Computed values

Compound	Space group	Case	Method	Remark	Result
the reaction (Cp)* → cyclo[CCHCHCHCH]* + H* on Si/Ti-terminated Ti5Si3(0001)	-	-	rev-vdW-DF2	this method missed its lab check; the program warned about an electronic state	forward activation barrier from the adsorbed reactant 0.76 eV
As vacancy near the As-terminated In$_{0.5}$Ga$_{0.5}$As(001)/Al$_{2}$O$_{3}$ interface	-	6.8 Å into the In$_{0.5}$Ga$_{0.5}$As from interface 1, the upper As-terminated (001) face of In$_{0.5}$Ga$_{0.5}$As against Al$_{2}$O$_{3}$, site bonded to 2 Ga + 2 In	DFT-HSE06	one site in one model; one charge is only metastable; this method missed its lab check; includes rebonding	vertical trap level above E$_{V}$ of In$_{0.5}$Ga$_{0.5}$As, charge state +2 → +1 0.17 eV; lattice relaxation energy following the vertical +2 → +1 transition 0.72 eV; mass-weighted distortion ΔQ (+2/+1) 8.1 amu^½ Å
reaction hfac* → CF2C(O)CHC(CF3)O* + F* on Al/Cu-terminated θ-CuAl2(101)	-	hfac: hexafluoroacetylacetonate	r2SCAN+rVV10//rev-vdW-DF2	not checked against measurements; the surface itself rearranges	surface reaction energy ΔE, each adsorbate in its own cell -1.19 eV
CCHC(O)O(ads) → CCHCO(ads) + O(ads) on the Pt(111) surface	-	-	r2SCAN+rVV10//rev-vdW-DF2	not checked against measurements	surface reaction energy ΔE, each adsorbate in its own cell 0.18 eV
Si$_{2}$N$_{2}$O in the amorphous state	-	reaction Si-N + H2S → Si-SH + H-N of one molecule with one Si-N bond, one representative 1.73 Å bond, attacked Si coordinated by 1 O and 3 N, leaving N by 3 Si at 108° and 111° to that bond	rev-vdW-DF2 on r2SCAN+rVV10 geometries	barely checked against measurements; a learned potential made the glass; probably about 0.2 eV too low, to judge by coupled cluster on molecules; the attacked bond doesn't fully break	energy of the transition state with respect to the separated reactants (free molecule and glass) 4.67 eV; ΔE‡ relative to the molecule's lowest minimum beside the bond 4.58 eV
amorphous Ta3N5	-	reaction Ta-N + NH3 → Ta-NH2 + H-N of one molecule with one Ta-N bond, at one 1.97 Å bond picked for a low transition state, with the attacked Ta bonded to 5 N, and the leaving N to 3 Ta at angles of 100° and 135° to the bond	r2SCAN+rVV10	a learned potential made the glass; other bonds change too; the attacked bond doesn't fully break	ΔE$_{ZPE}$ at the TS (vs. free gas + empty glass) -0.01 eV; ZPE(products) − ZPE(free reactant molecule) − ZPE(empty glass) 0.14 eV
adsorbed H atom on the Al-terminated (100) surface of RuAl carrying 7.4 preadsorbed Al per nm²	-	in-plane cell area 1.07 nm²	rev-vdW-DF2	this method missed its lab check on clean surfaces; the clean surface was searched harder than the layer	weakening of adsorption relative to the clean surface (positive if weaker) 0.20 eV
(101)-oriented alpha-cristobalite SiO$_{2}$ with 4.9 Q3 Si-OH surface sites per nm²	-	band of the O-H stretch of weakly hydrogen-bonded OH bonded to Si (the higher in wavenumber of 2 such; 2 modes per cell) at the reacting site before the step O-SiMe3* + WF6 → O-WF5* + SiMe3F (earlier: SiMe3(NMe2) binds at O-H and loses NMe2 as HNMe2), in-plane cell area of 1.6 nm²	rev-vdW-DF2	not checked against measurements	surface-normal component of the infrared intensity per cell 1.0 km/mol
diffusion of the pair of substitutional Zr and a vacancy on Si sites in bulk C11b WSi2	-	-	RPBE	not checked against measurements	energy barrier for migration 1.65 eV
wurtzite GaN	P63mc	interstitial P, neutral, 1 unpaired electron	DFT-r2SCAN	-	nearest-neighbor P–N distance 1.61 Å; k$_{stretch}$(P–N) for the nearest N 33.7 eV/Å²; nearest-neighbor P–Ga distance 2.16 Å; k$_{stretch}$(P–Ga) for the nearest Ga 15.7 eV/Å²; interatomic distance r_P–Ga (2nd nearest Ga) 2.17 Å; k$_{stretch}$(P–Ga) for the 2nd closest Ga atom to P 14.7 eV/Å²
CH$_{2}$CHCCH(a) → CH$_{2}$CHCC(a) + H(a) on the Al-terminated (10-11) face of Ni$_{2}$Al$_{3}$	-	-	harmonic transition-state theory on rev-vdW-DF2	this method missed its lab check on barriers	log10 of the rate constant of the forward reaction in s⁻¹ at 200 °C -1.9; log10 of the rate constant of the forward reaction in s⁻¹ at 300 °C 0.8; log10 of the rate constant of the forward reaction in s⁻¹ at 400 °C 2.7; log10 k$_{b}$ (s⁻¹ per site, unit coverages) at 300 °C 3.1; log10 of the reactive sticking coefficient at 300 °C 0.0
polar o-ZrO$_{2}$ with 6.25% of the cations replaced by Ga and 1.56% of the O sites left vacant as compensation	-	coherent with the (001) plane of the polar phase at +2% biaxial strain, in its own most stable orientation, one SQS supercell (Zr$_{30}$Ga$_{2}$O$_{63}$)	DFT-PBEsol	not checked against measurements	relative energy (polar Pca2_1 film = 0) -10.1 meV per formula unit